Simulation summary

Calculations on La₃Zn₃Al₈ [Immm, #71] with r2SCAN meta-GGA yield a mean atoms-in-molecules (AIM) basin volume for La of 23.1 Å^3, a mean atoms-in-molecules (AIM) basin volume for Zn of 20.9 Å^3 and a mean atoms-in-molecules (AIM) basin volume for Al of 19.5 Å^3. With r2SCAN meta-GGA, we obtain for ScMg₃Cu₈ [R3m, #160] a mean atoms-in-molecules (AIM) basin volume for Sc of 11.6 Å^3, a mean atoms-in-molecules (AIM) basin volume for Mg of 6.2 Å^3 and a mean atoms-in-molecules (AIM) basin volume for Cu of 17.5 Å^3.